| formula | system | method | remark | C_Q (e²qQ/h) of ⁶⁷Zn [MHz] | quadrupolar asymmetry |
|---|---|---|---|---|---|
| amorphous InGaZnO4 with a low mass density of 5.24 g cm⁻³ | Zn atom (bonded to 4 O and 1 H; to 4 O without the defect; 1.76 Å from the defect) at an O vacancy holding two H (charge 0; as two H on metals; the missing O was bonded to 2 In and 2 Zn; nearest metals In at 1.9 Å, In at 2.2 Å, Zn at 2.3 Å, Zn at 2.3 Å and Ga at 3.4 Å) | r2SCAN | such values missed their lab check; a learned potential made the glass | 28.4 | 0.89 |